First-principles data

According to PET-OMAD-S (machine-learned potential), an As-for-S substitution (As_S) (site 5 of 5) in Zr₄S₅SeTe₂ (Pm) (1 of 15 replaced) (remark: doubtful: it includes the strain energy of another functional's geometry) has a substitutional energy of 2.0 eV.

According to HISS, D019 Ti3In (P63/mmc) has a DOS within ~0.4 eV of EF of 0.667 states/eV per atom.

At the GW (G₀W₀@r²SCAN) level, a neutral Te vacancy (V_Te) in Zn₄Se₃Te (Pmm2) (32-atom supercell) shows a computed max. energy gap near EF of 2.614 eV and a computed electronic gap between occupied and empty levels of 2.614 eV.

According to vdW-DF2, a neutral Te vacancy (next to 4 Cd) in Cd3Hg2Se2Te3 (Cm) (30-atom cell, from the pure elements) (remark: doubtful: it includes the strain energy of another functional's geometry) has a formation energy of 1.0 eV.

At the DD-r²SCANH level, Br substituting for F (next to 1 Ga) in MgAg2GaF7 (Imma) (1 in 28) shows a computed max. energy gap near EF of 5.939 eV and a computed electronic gap between occupied and empty levels of 5.939 eV.

At the HSE level, a (112̄0)-oriented slab of strontium lanthanum telluride (Sr₂LaTe₃) (≈9-Å-thick layer, film plane {110} in the underlying cubic frame) shows a computed bandgap of 0.0 eV.

According to GGA-PBEsol, Rb₂Si₂Se₅(100) surface (C2/c) (7.9-Å-thick slab) has an E_surf of 0.1 J/m².

According to HSE, an As-for-Te substitution (As_Te) in HgCd₃Se₂Te₂ (Cmm2) (1 of 8 replaced) (remark: doubtful) has a substitutional energy of 1.8 eV.

According to HSE, a Cd-for-Ag substitution (Cd_Ag) in Ag₃SO₄F (P4̄3m) (1 of 12 replaced) has a computed max. energy gap near EF of 2.228 eV and a computed electronic gap between occupied and empty levels of 0.000 eV.

At the r²SCAN level, a neutral Cl vacancy (Vac_Cl) in thallium manganese vanadium chloride (TlMnVCl₆) (P312) (27-atom supercell) shows an average outward displacement of the defect's nearest neighbors of 0.396 Å and a maximum host-atom displacement Δr_max of 0.463 Å.

According to PET-OMAD-S (machine-learned potential), Al substituting for Ga (next to 1 Ga and 3 Ir) in Sc3IrGa3 (C2/m) (1 in 18) has a substitutional energy of -0.1 eV.

According to PET-MAD-S 1.6 (machine-learned potential), the (110) surface of Si (C2/m) (10.8 Å film, hydrogen-capped) has a surface formation energy with respect to the bulk and H₂ molecules of 0.163 J/m².